| Formula | Symmetry | Functional | Result |
|---|---|---|---|
| Sr3MgPdO6 | R-3c | r²SCAN | average on-site force constant of Sr 128 N/m; average on-site force constant of Mg 137 N/m; average on-site force constant of Pd 634 N/m; average on-site force constant of O 166 N/m |
| TlHgAsS3 | Cmce | r2SCAN+rVV10 | average on-site force constant of Tl 28 N/m; average on-site force constant of Hg 75 N/m; average on-site force constant of As 187 N/m; average on-site force constant of S 107 N/m |
| La3MnGa5O14 | P321 | r2SCAN+U | average on-site force constant of La 167 N/m; average on-site force constant of Mn 434 N/m; average on-site force constant of Ga 373 N/m; average on-site force constant of O 222 N/m |
| Pb2CrF7 | P21/c, No. 14 | r2SCAN+U | average on-site force constant of Pb 98 N/m; average on-site force constant of Cr 451 N/m; average on-site force constant of F 100 N/m |
| SrAg2P4O12 | P4/nbm, No. 125 | r²SCAN | average on-site force constant of Ag 54 N/m; average on-site force constant of Sr 108 N/m; average on-site force constant of P 1002 N/m; average on-site force constant of O 372 N/m |
| Zr2Sb | I4/mmm, No. 139 | r²SCAN | average on-site force constant of Zr 139 N/m; average on-site force constant of Sb 165 N/m |
| LaGaBi2 | P6/mmm, No. 191 | r2SCAN+rVV10 | average on-site force constant of La 90 N/m; average on-site force constant of Ga 85 N/m; average on-site force constant of Bi 74 N/m |
| Ba3Al2Ge2 | Immm, No. 71 | r²SCAN | average on-site force constant of Ba 50 N/m; average on-site force constant of Al 92 N/m; average on-site force constant of Ge 71 N/m |
| Ca2ZnSbAs | P21/m | r2SCAN+rVV10 | average on-site force constant of Ca 64 N/m; average on-site force constant of Zn 97 N/m; average on-site force constant of Sb 88 N/m; average on-site force constant of As 128 N/m |
| K(HF)(H2PO4) | P21/c, No. 14 | r²SCAN | average on-site force constant of K 37 N/m; average on-site force constant of H 179 N/m; average on-site force constant of P 1060 N/m; average on-site force constant of O 405 N/m; average on-site force constant of F 190 N/m |
| C12H24Cl2CuMn2N4O8 | P-1, No. 2 | r2SCAN+rVV10 | average on-site force constant of N 776 N/m; average on-site force constant of H 238 N/m; average on-site force constant of Cu 225 N/m; average on-site force constant of Mn 155 N/m; average on-site force constant of C 837 N/m; average on-site force constant of O 411 N/m |
| BeAlSiO4(OH) | P21/c | r²SCAN | average on-site force constant of Be 267 N/m; average on-site force constant of Al 335 N/m; average on-site force constant of H 286 N/m; average on-site force constant of Si 748 N/m; average on-site force constant of O 379 N/m |
| CaAsP2 | P-1 | r²SCAN | average on-site force constant of Ca 67 N/m; average on-site force constant of As 140 N/m; average on-site force constant of P 171 N/m |
| Cd3ZnSe4 | P-43m | r2SCAN+rVV10 | average on-site force constant of Cd 92 N/m; average on-site force constant of Zn 90 N/m; average on-site force constant of Se 124 N/m |
| Cs2KMn(CN)6 | P21/c, No. 14 | r²SCAN | average on-site force constant of Cs 21 N/m; average on-site force constant of K 41 N/m; average on-site force constant of Mn 434 N/m; average on-site force constant of C 683 N/m; average on-site force constant of N 607 N/m |
| NaLiNb2O4 | P-3m1, No. 164 | r²SCAN | average on-site force constant of Na 89 N/m; average on-site force constant of Li 46 N/m; average on-site force constant of Nb 526 N/m; average on-site force constant of O 214 N/m |
| CuV2O6 | C2/c, No. 15 | r²SCAN | average on-site force constant of Cu 190 N/m; average on-site force constant of V 732 N/m; average on-site force constant of O 251 N/m |
| Ca5Mn4O9 | Cm | r2SCAN+U | average on-site force constant of Ca 171 N/m; average on-site force constant of Mn 105 N/m; average on-site force constant of O 124 N/m |
| Y5Mg24 | I-43m | r²SCAN | average on-site force constant of Y 69 N/m; average on-site force constant of Mg 52 N/m |
| Gd2Si2O7 | P21/c, No. 14 | r²SCAN | average on-site force constant of Gd 234 N/m; average on-site force constant of Si 716 N/m; average on-site force constant of O 291 N/m |
| Cd4ZnO5 | I4, No. 79 | r²SCAN | average on-site force constant of Cd 140 N/m; average on-site force constant of Zn 98 N/m; average on-site force constant of O 112 N/m |
| Bi4MgTe7 | P-3m1, No. 164 | r2SCAN+rVV10 | average on-site force constant of Bi 76 N/m; average on-site force constant of Mg 42 N/m; average on-site force constant of Te 69 N/m |
| Er2SiO4Se | Pbcm, No. 57 | r²SCAN | average on-site force constant of Er 186 N/m; average on-site force constant of Si 731 N/m; average on-site force constant of O 287 N/m; average on-site force constant of Se 111 N/m |
| BaCaZnBi2 | Cmc21, No. 36 | r2SCAN+rVV10 | average on-site force constant of Ba 51 N/m; average on-site force constant of Ca 65 N/m; average on-site force constant of Zn 54 N/m; average on-site force constant of Bi 81 N/m |
| Zn2Sn2SbP3 | C2 | r2SCAN+rVV10 | average on-site force constant of Zn 105 N/m; average on-site force constant of Sn 175 N/m; average on-site force constant of Sb 159 N/m; average on-site force constant of P 163 N/m |
| ScGeTaO6 | P42nm, No. 102 | r²SCAN | average on-site force constant of Sc 253 N/m; average on-site force constant of Ge 372 N/m; average on-site force constant of Ta 491 N/m; average on-site force constant of O 240 N/m |
| Cu2HgGeSeS3 | Cm, No. 8 | r²SCAN | average on-site force constant of Cu 59 N/m; average on-site force constant of Hg 65 N/m; average on-site force constant of Ge 212 N/m; average on-site force constant of Se 135 N/m; average on-site force constant of S 140 N/m |
| CaNb2F12 | C2, No. 5 | r2SCAN+rVV10 | average on-site force constant of Ca 151 N/m; average on-site force constant of Nb 714 N/m; average on-site force constant of F 155 N/m |
| TmAl3 | Pm-3m, No. 221 | r²SCAN | average on-site force constant of Tm 195 N/m; average on-site force constant of Al 94 N/m |
| SrV3O7 | Pnma, No. 62 | r2SCAN+U | average on-site force constant of Sr 112 N/m; average on-site force constant of V 577 N/m; average on-site force constant of O 246 N/m |
| Sc4As3Te | Cmmm, No. 65 | r²SCAN | average on-site force constant of Sc 105 N/m; average on-site force constant of As 131 N/m; average on-site force constant of Te 134 N/m |
| CuHgInTe3 | Cm, No. 8 | r2SCAN+rVV10 | average on-site force constant of Cu 66 N/m; average on-site force constant of Hg 63 N/m; average on-site force constant of In 111 N/m; average on-site force constant of Te 113 N/m |